Computed values

| crystal | symmetry | system | functional | remark | result |
|---|---|---|---|---|---|
| inverse perovskite InSc$_{3}$C | - | - | r2SCAN | - | absolute ratio of negative- to positive-Grüneisen mode contributions to thermal expansion at 300 K, calculated with r²SCAN 0.00 %; α$_{V}$/3 at 300 K (r2SCAN, full QHA) 8.3 ×10⁻⁶ K⁻¹ |
| YAP (yttrium monoaluminate) | - | (120) facet | r2SCAN | - | E$_{surf}$ 1.82 J m⁻² |
| AlInSrTe$_{4}$ | P4/nbm | - | r2SCAN | - | κ$_{ph}$,a (300 K, r2SCAN BTE) 1.15 W/mK; κ$_{L}$ along b at 300 K (r2SCAN, phonon BTE) 1.15 W/mK; lattice thermal conductivity κ$_{L}$ in the c direction at 300 K from the phonon BTE with the r2SCAN functional 2.30 W/mK; phonon MFP at 50% of cumulative κ$_{L}$ at 300 K from the Boltzmann transport equation with r2SCAN 25.6 nm; isotopically pure average lattice thermal conductivity at 300 K (r2SCAN, BTE) 1.55 W/mK; r2SCAN BTE 4ph share of heat-carrying phonon scattering at T = 300 K 9.3 % |
| Ga$_{2}$Fe$_{6}$B | P$\bar{6}$2m | - | r2SCAN | - | atomic volume 11.6 Å³ per atom |
| Al$_{2}$MgGeN$_{4}$ | Pmn2$_{1}$ | - | r2SCAN | - | compression modulus 187 GPa |
| NaGdCu2F8 | I422 | - | r2SCAN+U | the magnetic order is undecided | net spin moment 0.42 μ_B/atom |
| NbI2Br2 | Immm | - | TASK | - | calculated offset of the lowest direct gap above the band gap from the TASK meta-GGA 0.02 eV |
| pyrophyllite dehydroxylate (Al$_{2}$Si$_{4}$O$_{11}$) | - | - | r2SCAN+rVV10 | - | phonon MFP at 50% of cumulative κ$_{L}$ at 300 K from the Boltzmann transport equation with r2SCAN 8.5 nm; isotopically pure average lattice thermal conductivity at 300 K (r2SCAN, BTE) 7.48 W/mK; r2SCAN BTE 4ph share of heat-carrying phonon scattering at T = 300 K 21.7 % |